{"formula": "HfAuZn4", "sg": "P6/mmm", "case": "(11-20) surface, 6.4 Å film", "xc": "GGA-PBEsol", "electronic DOS in a window of about ±0.2 eV centered on the Fermi energy [states/eV per atom]": 0.460}
{"formula": "Mn3Fe2Co", "case": "slab model of the (010) surface, thickness ≈ 8 Å, indices referred to the ordered cell, Pt substituted for the outermost Mn", "xc": "GGA-PBEsol", "remark": "doubtful", "electronic DOS in a window of about ±0.2 eV centered on the Fermi energy [states/eV per atom]": 1.158}
{"formula": "Nb5Mo4Al", "sg": "P4/mmm", "case": "(110) surface, 6.9 Å film", "xc": "HSE", "electronic DOS in a window of about ±0.2 eV centered on the Fermi energy [states/eV per atom]": 0.762}
{"formula": "(10-10) Fe2Co surface", "sg": "P-3m1, #164", "case": "13.7 Å thick", "xc": "GGA-PBEsol", "electronic DOS in a window of about ±0.2 eV centered on the Fermi energy [states/eV per atom]": 0.610, "spin polarization P close to the Fermi level [%]": -34.21, "largest single-site spin moment (m_max) [μB]": 2.869}
{"formula": "MgLaIrSi2", "sg": "I-4m2", "xc": "HSE", "electronic DOS in a window of about ±0.2 eV centered on the Fermi energy [states/eV per atom]": 0.291}
{"formula": "AuBi", "sg": "P63/mmc, #194", "xc": "r²SCAN", "electronic DOS in a window of about ±0.2 eV centered on the Fermi energy [states/eV per atom]": 0.375, "average Fermi velocity [10⁵ m/s]": 9.929}
{"formula": "AuAg2In", "sg": "P-3m1, #164", "xc": "HSE", "electronic DOS in a window of about ±0.2 eV centered on the Fermi energy [states/eV per atom]": 0.241, "average Fermi velocity [10⁵ m/s]": 12.40}
{"formula": "(100) Sc4AsTe3 surface", "sg": "I4/mmm, #139", "case": "8.5 Å thick", "xc": "GGA-PBEsol", "remark": "doubtful", "electronic DOS in a window of about ±0.2 eV centered on the Fermi energy [states/eV per atom]": 0.603}
{"formula": "(010) V2Se3 surface", "sg": "P21/m, #11", "case": "11.4 Å thick", "xc": "v2-sregTM", "electronic DOS in a window of about ±0.2 eV centered on the Fermi energy [states/eV per atom]": 0.654}
{"formula": "La3Co", "sg": "Pnma", "case": "(100) surface, 6.9 Å film", "xc": "SOGGA", "electronic DOS in a window of about ±0.2 eV centered on the Fermi energy [states/eV per atom]": 1.110}
{"formula": "(11-20) Li2UN2 surface", "sg": "P-3m1, #164", "case": "5.2 Å thick", "xc": "r²SCAN", "electronic DOS in a window of about ±0.2 eV centered on the Fermi energy [states/eV per atom]": 0.342, "spin polarization P close to the Fermi level [%]": 97.00, "largest single-site spin moment (m_max) [μB]": 1.159}
{"formula": "Mn2CoSb", "sg": "F-43m", "case": "(110) surface, 8.3 Å film", "xc": "HSE", "electronic DOS in a window of about ±0.2 eV centered on the Fermi energy [states/eV per atom]": 0.238, "spin polarization P close to the Fermi level [%]": -4.21, "largest single-site spin moment (m_max) [μB]": 4.055}
{"formula": "(110) CaIrB surface", "sg": "C2/m, #12", "case": "10.9 Å thick", "xc": "HISS", "electronic DOS in a window of about ±0.2 eV centered on the Fermi energy [states/eV per atom]": 0.196}
{"formula": "(010) Mo2Co3Si4 surface", "sg": "Imm2, #44", "case": "5.8 Å thick", "xc": "r²SCAN", "electronic DOS in a window of about ±0.2 eV centered on the Fermi energy [states/eV per atom]": 0.623}
{"formula": "(001) Ti2Rh surface", "sg": "I4/mmm, #139", "case": "14.5 Å thick", "xc": "HSEsol", "electronic DOS in a window of about ±0.2 eV centered on the Fermi energy [states/eV per atom]": 0.808}
{"formula": "NdZnAsO", "sg": "P4/nmm, #129", "xc": "PBEsol+SOC", "electronic DOS in a window of about ±0.2 eV centered on the Fermi energy [states/eV per atom]": 1.054, "largest single-site spin moment (m_max) [μB]": 2.835, "maximum absolute local orbital moment [μB]": 2.220}